DFT results

[GGA-PBE] VMnAs2Br2 (space group Pm, No. 6), under 0.5 GPa (remark: doubtful): density of states within about 0.2 eV of the Fermi energy = 0.395 states/eV per atom, spin polarization near E_F = 10.54 %